Simulation summary

LDA predicts that a neutral missing He atom (V_He) in CaHe2ZrF6 (Fm-3m) (40-atom cell) has a calculated largest gap near E_F of 6.888 eV and a calculated energy of the lowest unoccupied state relative to the highest occupied state of 6.888 eV.
r2SCAN gives substitutional I on the Te site (I_Te) (next to 3 Pb and 3 Sn) in lead tin telluride (Pb3SnTe4) (R-3m) (1 in 16) a calculated largest gap near E_F of 0.665 eV and a calculated energy of the lowest unoccupied state relative to the highest occupied state of 0.000 eV.